* Pd2Ga3 in No. 164: SG4 wavenumber of the lowest-lying optical phonon at the Brillouin zone centre (negative if imaginary) 102.2 cm^-1
* ZrCu2Ga in No. 225: PET-OMAD-S (machine-learned potential) (remark: without LO-TO splitting) maximum zone-center phonon frequency (no LO-TO splitting) 211 cm^-1
* B19 TiPd: BEEF-vdW wavenumber of the lowest-lying optical phonon at the Brillouin zone centre (negative if imaginary) 72.37 cm^-1
* Na4H2O2BrCl in Pm, -1% uniaxial strain along [010]: HSE06 wavenumber of the lowest-lying optical phonon at the Brillouin zone centre (negative if imaginary) 65.65 cm^-1